First-principles data

| crystal | theory | remark | result |
|---|---|---|---|
| Mo(CO)2(NO)* dissociation into Mo(CO)(NO)* and CO* on Mo(110) | RPBE//rev-vdW-DF2 | the barrier may be far too high, as the path may not begin at the reactant's lowest pose | activation barrier from the adsorbed reactant 0.40 eV |
| reaction cyclo[C(C(C)(CH2))CHCHC(CO)CHCH]* → cyclo[C(CC)CHCHC(CO)CHCH]* + CH2* on Ru(10-11) | RPBE//rev-vdW-DF2 | - | activation barrier from the adsorbed reactant 1.03 eV |
| reaction Ir(CH2CHCHCH2)(Cp)* → Ir(Cp)* + CH2CHCHCH2* on Ir(111) | r2SCAN+rVV10//rev-vdW-DF2 | the same calculation in rev-vdW-DF2 missed its lab check; only an estimate, as no saddle converged | activation barrier from the adsorbed reactant 0.45 eV; energy of the transition state relative to the gas-phase reactant -0.89 eV |
| elementary step SiHN(CH3)2* + * → SiN(CH3)2* + H* on C54-TiSi2(111) with Si termination | rev-vdW-DF2 | this method missed its lab check | activation barrier from the adsorbed reactant 0.52 eV |
| CCHCHCHCO* dissociation into CHCHCHC* and CO* on Rh(211) | r2SCAN+rVV10//rev-vdW-DF2 | the same calculation in rev-vdW-DF2 missed its lab check; the slab's lower magnetic state isn't used | activation barrier from the adsorbed reactant 0.73 eV |